First-principles data

Calculations on MgZrCo2 [#225] (+4.5% biaxial strain in the (110) plane, other dimensions held) with DFT (PBEsol) yield an average DOS within approximately ±0.2 eV of the Fermi level of 0.491 states/eV per atom, a mean carrier speed at the Fermi energy of 2.977 10⁵ m/s, a strain energy of 52.67 meV per atom and a mean in-plane normal stress in the tension-positive convention of 12.08 GPa. With r2SCAN meta-GGA, we obtain for LaAg4Al2 [#139] (on the lattice of LaPd4Al2) an average DOS within approximately ±0.2 eV of the Fermi level of 0.385 states/eV per atom.